Calculated properties

* KC6O3NH2Cl2 in P-1: r²SCAN+rVV10 electron effective mass 10.00 electron masses